Task: estimate the DFT-LDA result for an isolated sheet of ordered SnS1.5Se0.5 [Cm, #8] (number of layers: 1) (remark: doubtful).
Answer: IP 6.63 eV

Task: estimate the HSE12 result for the CdSnCl6(10-10) surface [R-3, #148] (slab thickness = 9.0 Å).
Answer: IP 8.70 eV

Q: What does rVV10 give for an isolated sheet of Zr2TiSn2Se10 [C2/m, #12] (2 layers thick)?
A: The IP is 5.84 eV.

Task: estimate the DFT-LDA result for a neutral Sc vacancy in a sheet of ScSeCl (36-atom cell) (remark: doubtful).
Answer: IP 6.81 eV

Task: estimate the r²SCAN result for a neutral Se_S center (site 1 of 9) in a sheet of ordered W0.4Mo0.6S1.8Se0.2 (cell size N_atoms = 30) (remark: doubtful).
Answer: IP 5.82 eV

Task: estimate the r2SCAN+rVV10 result for the potassium chromite(11-20) surface [P6_3/mmc, #194] (slab thickness = 4.6 Å) (remark: not the ground state).
Answer: IP 2.15 eV

Q: What does HISS give for the Fe5O8(110) surface [C2/m, #12] (slab thickness = 4.8 Å) (remark: doubtful: this k-mesh is coarse for a metal)?
A: The IP is 6.84 eV.

Task: estimate the HSE result for a sheet of Bi2SbGaTe6.
Answer: IP 5.42 eV

Q: What does HSE give for the ordered In0.5Al0.5Se(11-20) surface [R3m, #160] (slab thickness = 5.6 Å)?
A: The IP is 5.33 eV.

Task: estimate the WC result for the K2MgGeS4(100) surface [C2, #5] (slab thickness = 7.1 Å).
Answer: IP 4.45 eV

Task: estimate the r²SCAN result for a (100)-oriented film of gadolinium orthovanadate (approximately 7 Å thick, with S on the outermost O sites).
Answer: IP 6.51 eV

Task: estimate the HSE result for a P_C center in a sheet of CoC4N2H4Cl2 (1 of 8 replaced) (remark: doubtful: the run may have ended in a false, metastable or unconverged electronic or spin state).
Answer: IP 5.89 eV

Q: What does DFT-LDA give for a Bi_Ge center in a sheet of Ge2AlTaO6 (1 of 6 replaced) (remark: doubtful)?
A: The IP is 3.68 eV.

Q: What does HSE give for the GaAl2P2Sb(010) surface [Cm, #8] (slab thickness = 4.0 Å)?
A: The IP is 6.04 eV.

Task: estimate the GGA-PBEsol result for the ordered In0.2Ga0.8P0.8Sb0.2(100) surface [Imm2, #44] (slab thickness = 6.0 Å).
Answer: IP 5.22 eV

Task: estimate the DFT-LDA result for a Ge_As center in a sheet of AsP (12.5% Ge doping).
Answer: IP 5.34 eV